Calculated properties

- InGaAl4Sb6 in P3m1, +1.6% biaxial strain in the (0001) plane, other dimensions held: RPBE (remark: doubtful: the gap is so narrow that the bands may be crossed or inverted) calculated energy band gap 0.11 eV